Computed values

We ran rev-vdW-DF2 on *CH2 → *CH + *H over Ru(10-11) (remark: this method missed its lab check) and found that its transition-state energy relative to the adsorbed reactant is 0.11 eV.